DFT results

Formula, Case, Theory, Remark, Core-electron binding energy shift ΔCEBE of O 1s from the O mean in the defect-free film [eV]
amorphous phase of InGaZnO4 (3 K/ps quench), "O atom (neighbours Ga at 1.86 Å (which has 4 O), Zn at 2.02 Å (4 O), Zn at 2.08 Å (4 O), Zn at 2.17 Å (4 O); 2.56 Å from the defect) at an O vacancy (charge +2; the missing O was bonded to 1 In and 2 Ga; nearest metals Ga at 2.4 Å, Zn at 2.7 Å, Ga at 2.7 Å, In at 2.8 Å and Zn at 2.8 Å)", r²SCAN ΔSCF, "not checked against measurements; a learned potential made the glass; without the cell's charged background, about 0.2 eV higher per unit of positive charge", 0.53